Calculated properties

With r2SCAN+rVV10, we obtain for Cl on the O site (site 2 of 3) in CsTaP2O8 [C2/m, #12] (1-in-24 replacement) a net spin moment of the cell of 1 μB and a largest spin moment on one atom of 0.202 μB.

With r2SCAN+rVV10, we obtain for Ge substituting for Al (site 2 of 2) in Ga4Al2BP7 [R3m] (1 in 6) (remark: doubtful: the moment doesn't fit the electron count, so bands are partly filled on this k-mesh) a net spin moment of the cell of 0.500 μB and a largest spin moment on one atom of 0.070 μB.

With TASK, we obtain for a neutral Tl-site vacancy in LiTl2FeF6 [Fm-3m, #225] (cell size N_atoms = 40) (remark: doubtful: the moment doesn't fit the electron count, so bands are partly filled on this k-mesh) a net spin moment of the cell of 19.59 μB and a largest spin moment on one atom of 4.366 μB.

With HLE16, we obtain for Cr on the Ga site in alpha-AgGaO2 (dopant: Cr, 25%) a net spin moment of the cell of 3 μB and a largest spin moment on one atom of 3.280 μB.